Crystal & Space group & Functional & Result \\
\hline
Rb2HfO2F2 & I4/mmm & HSE06 & calculated bandgap energy 4.66 eV \\
sodium zirconium tin sulfide Na$_{2}$ZrSnS$_{4}$ & No. 15 & r2SCAN & density 3.62 g cm⁻³; decomposition energy ΔE$_{d}$ (compound minus competing phases) 27 meV atom⁻¹; cohesive energy 4.25 eV/atom \\
strontium cobalt oxide Sr$_{2}$CoO$_{4}$ & No. 139 & r2SCAN+U & formation energy from the elements -2.27 eV/atom \\
potassium titanium fluoride KTiF$_{5}$ & No. 44 & r2SCAN & density 2.42 g cm⁻³; cohesive energy 4.98 eV/atom \\